Calculations on the copper palladium rhodium nitride Cu6PdRhN2 in P4/mmm (SL with (m, n) = (1, 1)) with r2SCAN meta-GGA (remark: doubtful) yield a density of states within about 0.4 eV of the Fermi level of 0.397 states/eV per atom. With DFT-LDA, we obtain for a two-dimensional crystal of BiSbSeTe2 (remark: doubtful) an electron affinity of 4.7 eV. Calculations on zinc-blende GaP in F-43m with PBEsol+D3(BJ) yield an electron effective mass of 0.32 m_e. Experimentally, it has an electron mass of 0.35 m_e (zincblende, X minimum). Calculations on AsGa2Sb in Pmn21 (SL with (m, n) = (2, 2)) with DFT (PBE) yield a calculated band gap of 0.0 eV. Measurements on GaAs0.5Sb0.5 (alloy, F-43m) find a band gap of 0.81 eV. With HSE06 hybrid DFT, we obtain for a two-dimensional crystal of BSb (boron antimonide) (double layer, 180° relative rotation, Sb facing a hollow of the other layer) a work function of 4.7 eV. With DFT (PBEsol), we obtain for the tantalum niobium lead sulfide TaNbPb2S4 in P-3m1 (SL with (m, n) = (2, 2)) a density of states within about 0.4 eV of the Fermi level of 0.330 states/eV per atom. Calculations on BrCs2I in P4/mmm (SL with (m, n) = (1, 1)) with AM05 yield an electron effective mass of 0.31 m_e. Calculations on a two-dimensional crystal of SeTeZr (bilayer, parallel stacking, Te over Se) with HSEsol (remark: doubtful) yield an ionization potential of 5.7 eV. With DFT (PBE), we obtain for AlGaIn2N6Sc2 in Pmm2 (SL with (m, n) = (2, 2)) a density of 6.119 g/cm³, a mean distance to the nearest neighbour of 2.163 Å, a lattice constant a of 3.153 Å, a lattice constant b of 4.564 Å, a lattice constant c of 18.87 Å and a mean distance from Al to its 6 nearest neighbours of 2.166 Å. With PBE+D3, we obtain for Ba2Se3Sr2Te in P4/mmm (SL with (m, n) = (1, 1)) a calculated band gap of 1.9 eV. Calculations on Br3CdCl3Cs2Pb in R-3m (SL with (m, n) = (2, 2)) with DFT (PBE) (remark: doubtful) yield an electron effective mass of 0.30 m_e. With DFT (PBEsol), we obtain for Cs2WBr6 (cesium hexabromotungstate(IV)) in Fm-3m (remark: doubtful) a density of states within about 0.4 eV of the Fermi level of 0.765 states/eV per atom.